- ZnLiNaO$_2$ in P3m1: MACE-MPA-0 (machine-learned potential) V/N 11 Å³/atom
- ScAgTe$_2$ in I-42d: PBEsol V/N 33 Å³/atom
- VNO$_2$F$_6$ in C2/m: rev-vdW-DF2 V/N 13 Å³/atom
- MgScPd2 in Cmmm: PET-MAD-S 1.6 (machine-learned potential) V/N 17 Å³/atom
- Ga7N2P5 in I-4m2, +0.75% uniaxial strain along [001]: r²SCAN V/N 17 Å³/atom
- BaNi2O3 in Cmmm: PET-OMat-S (machine-learned potential) (remark: doubtful: it relaxed to a cell whose proportions differ from the given one's by over 8%) V/N 15 Å³/atom
- Hf$_2$O in P-3m1: r²SCAN V/N 15 Å³/atom
- SnCr$_2$Nb$_6$ in Imm2, +3% equibiaxial strain in (001): rMS-RPBEl V/N 17 Å³/atom